First-principles data

CaNiF6 (space group R-3), +1.2% biaxial strain in the (11-20) plane by DFT-HSE06 -> lattice parameter c 14.15 angstrom, D_calc 3.176 g cm⁻³, mean NN distance 1.835 angstrom, shortest center-to-vertex distance in the Ca coordination polyhedron 2.290 angstrom, distance from calcium to the furthest atom in its first coordination sphere 2.300 angstrom, lattice strain perpendicular to the (11-20) planes -0.389 %
Pd4Ni3Ga (space group I4/mmm, #139) by DFT-r2SCAN (remark: doubtful: it includes the strain energy of another functional's geometry) -> ΔE_f -0.18 eV atom⁻¹
La2Y2In2O (space group I4/mmm, #139) by SevenNet-l3i5 (machine-learned potential) -> volume 27.4 Å^3/atom
WO3 (space group P6/mmm, #191), in the unit cell of UO3 by SCAN+rVV10 -> theoretical energy band gap 0.00 eV; vs measured: unstrained WO3 (phase not stated): band gap = 2.8 eV (orthorhombic)
Co2Fe5Pd (space group Imm2) by DFT-PBEsol -> net magnetic moment μ 2.02 μB/atom
Sc4Te3Se (space group Pm-3m, #221), ordering with Imma symmetry, 50% of pairs unlike by DFT-r2SCAN -> ΔE_f -1.36 eV atom⁻¹
TiMo3 (space group Fm-3m, #225), P = 5 GPa by optB88-vdW -> electronic density of states near the Fermi level (within about 0.2 eV) 0.764 states/eV per atom, average Fermi velocity 5.977 10⁵ m/s
SrMgS2 (space group Pmmn, #59) by DFT (LDA) -> m_e* 0.45 m₀
B2SbAs (space group Cm) by HSE12s (remark: doubtful) -> m_e* 0.32 m₀
TiTa4Co5 (space group P4/mmm, #123) by DFT-PBEsol -> lowest ω_opt(Γ) (< 0 if imaginary) 46.93 1/cm
Fe2Si (space group P-3m1), -1.6% uniaxial strain along [0001] by OFR2 -> theoretical energy band gap 0.00 eV
Sr3RuO6 (space group C2/m), -1.5% uniaxial strain along [100] by DFT-r2SCAN -> electronic density of states near the Fermi level (within about 0.2 eV) 0.434 states/eV per atom, DOS spin polarization near E_F 100 %, largest local spin magnetic moment μ_spin 1.439 μ_B, strain energy per atom 1.572 meV atom⁻¹, stress along the uniaxial loading direction (positive for tension) -2.198 GPa
Ca3CdS4 (space group Pmmm, #47) by DFT-r2SCAN -> ΔE_f -2.01 eV atom⁻¹
SnGe5N8 (space group F-43m), on the lattice of SnSi5N8 by rev-vdW-DF2 -> m_e* 0.41 m₀
PbZrSi2O7 (space group C2), on the lattice of CaZrSi2O7 by DFT-HSE06 (remark: doubtful) -> hole effective mass (harmonic mean over directions) 1.747 m₀
SrSbAsO6 (space group P-31c, #163) by HSEsol -> theoretical energy band gap 4.92 eV
Ca2HfMoO6 (space group Fm-3m, #225) by rMS-RPBEl (remark: doubtful: a missing or small moment may come from starting with too little spin, or none) -> ΔE_f -2.57 eV atom⁻¹
NbNiPd (space group Pmmn) by rMS-RPBEl -> theoretical energy band gap 0.00 eV
CrRhNi6 (space group Fmmm, #69) by MACE-MPA-0 (machine-learned potential) -> lowest ω_opt(Γ) (< 0 if imaginary) 109.3 1/cm
ZrPt4S7Se3 (space group P3m1, #156), +0.8% equibiaxial strain in (0001) by r²SCAN+rVV10 -> strain energy per atom 1.598 meV atom⁻¹, average in-plane stress (σ_xx + σ_yy)/2 (tensile > 0) 1.589 GPa
VRuFeIn (space group F-43m) by HSE12s -> volume 13.9 Å^3/atom
TiS2 (space group Pa-3, #205) by rSCAN -> electronic density of states near the Fermi level (within about 0.4 eV) 0.530 states/eV per atom
LiInGe (space group F-43m, #216), in the unit cell of LiInSn by WC+SOC -> electronic density of states near the Fermi level (within about 0.2 eV) 0.103 states/eV per atom
Zn2Al3 (space group P-3m1) by DFT-HSE06 -> volume 17.8 Å^3/atom
MnFeB8 (space group P2/m, #10) by SCAN+rVV10 -> net magnetic moment μ 0.05 μB/atom
CuAu3Ag2In4Sn2 (space group Pmm2, #25) by r²SCAN+SOC (remark: doubtful: it includes the strain energy of another functional's geometry) -> ΔE vs. Fmm2 order 2.712 meV atom⁻¹
Mn2GeCl6 (space group C2/m), spins up-up-down-down by r²SCAN+rVV10 -> net magnetic moment μ 0.00 μB/atom
NiAs-type AlAs (space group P63/mmc), +1% uniaxial strain along [0001] by DFT-r2SCAN -> unit-cell parameter a 3.750 angstrom, lattice parameter c 5.961 angstrom, D_calc 4.663 g cm⁻³, mean NN distance 2.628 angstrom, shortest center-to-vertex distance in the Al coordination polyhedron 2.628 angstrom, distance from aluminum to the furthest atom in its first coordination sphere 2.628 angstrom; vs measured: unstrained AlAs (F-43m): density = 3.79 g/cm³ (298 K)
Ta3NbO10 (space group P1, #1), +1.5% uniaxial strain parallel to [100] by SCAN -> theoretical energy band gap 3.38 eV
Sr5BiPO2 (space group Cm, #8) by PBEsol+D3(BJ) -> hole effective mass (harmonic mean over directions) 0.904 m₀
Cd3In (space group Pm-3m), +2.4% biaxial strain in the (001) plane by WC (remark: without LO-TO splitting) -> top zone-centre optical mode 127 1/cm
Ba3SrNi2Sb2O12 (space group P-4m2, #115) by r²SCAN+rVV10 (remark: doubtful: a missing or small moment may come from starting with too little spin, or none) -> electronic density of states near the Fermi level (within about 0.4 eV) 0.177 states/eV per atom